Compound & Symmetry & Case & Functional & Remark & Result \\
\hline
tetragonal As$_{2}$CuPd$_{7}$ & I4/mmm, #139 & - & AM05 & - & density of states within about 0.4 eV of the Fermi level 0.490 states/eV per atom \\
(101) tetragonal CHf$_{2}$In$_{2}$Ti$_{4}$ surface & I4/mmm, #139 & 14.7 Å thin film & PET-OMAD-S (machine-learned potential) & - & surface energy 1.59 J/m2 \\
rhombohedral FeNb$_{2}$V$_{3}$ & R$\bar{3}$m, #166 & - & revTPSS & - & density of states within about 0.4 eV of the Fermi level 1.043 states/eV per atom \\
Sr2RuZnO6 & C2/m & - & DFT-LDA & - & density of states within about 0.4 eV of the Fermi level 0.459 states/eV per atom; spin polarisation near the Fermi level 37.28 %; largest spin moment on one atom 1.062 μB \\
Ru2CoNiAl4 & P4/mmm & neutral Co vacancy, 32-atom cell & HSE06 hybrid DFT & doubtful: the average over energy may be far from the value at the Fermi level itself, and can even change the other way & density of states within about 0.4 eV of the Fermi level 0.191 states/eV per atom \\
(100) monoclinic AuMnO$_{3}$ surface & P2$_{1}$/m, #11 & 17.8 Å thin film & r2SCAN meta-GGA & not the ground state & surface energy 1.38 J/m2 \\
tetragonal K$_{2}$N$_{4}$TiW & I$\bar{4}$, #82 & neutral Cu$_{\mathrm{i}}$ defect, 40 atoms per supercell & r2SCAN meta-GGA & - & largest shift of a host atom 0.666 Å \\
SbRh3 & Pm-3m & - & PBEsol+DMFT & - & largest lasting moment of a d shell in the paramagnet 0.033 μB; largest instantaneous moment of a d shell 1.226 μB; mass enhancement of the quasiparticles 1.167 \\
AsMnSe$_{4}$ & - & isolated sheet & HSE06 hybrid DFT & doubtful: this k-mesh is coarse for a metal & work function 5.46 eV \\
Ir7Co & Fm-3m & Rh substituting for Co, 1 in 4 & vdW-DF-cx & doubtful: it includes the strain energy of another functional's geometry & substitution energy -0.33 eV \\
trigonal Fe$_{5}$Si & P$\bar{3}$m1, #164 & Al$_{\mathrm{Si}}$ defect, 1-in-6 replacement & r2SCAN meta-GGA & doubtful: it includes the strain energy of another functional's geometry & substitution energy 0.12 eV \\
CsBi2F7 & Cmmm & (100) surface, 3.6 Å film & r2SCAN meta-GGA & - & surface energy 0.29 J/m2 \\
AlSnS2 & R-3m & - & r2SCAN meta-GGA & - & density of states within about 0.2 eV of the Fermi level 0.162 states/eV per atom; mean Fermi velocity 9.431 10⁵ m/s \\
monoclinic Ag$_{8}$Cu$_{4}$La & C2/m, #12 & Au$_{\mathrm{Ag}}$ defect (14-fold site), 1-in-16 replacement & r2SCAN meta-GGA & - & density of states within about 0.4 eV of the Fermi level 0.339 states/eV per atom \\
sodium antimony disulfide & - & (001) slab, approx. thickness 11 Å, Li instead of the outermost Na & DFT (PBEsol) & - & theoretical band gap 0.47 eV \\
cubic Ba$_{2}$CrNbO$_{6}$ & Fm$\bar{3}$m, #225 & - & MACE-MPA-0 (machine-learned potential) & not the ground state & shear modulus (Hill average) 83.51 GPa; Young's modulus (Hill average) 211.3 GPa; elastic constant C11 249.8 GPa; elastic constant C12 100.3 GPa; elastic constant C44 89.92 GPa; Poisson's ratio (Hill average) 0.265 \\